Calculated properties

When the (110) surface plane of tetragonal NbIr8 (space group I4/mmm) (11.6 Å film) is calculated with PET-OMAD-S (machine-learned potential), the γ_surf is 2.79 J/m^2.